According to r2SCAN with hybrid band edges, amorphous thulium oxide on 3C-SiC (remark: a learned potential made the glass; this method failed its lab check; 4f levels left out) has a valence band offset (VBO, hole barrier) of 0.523 eV.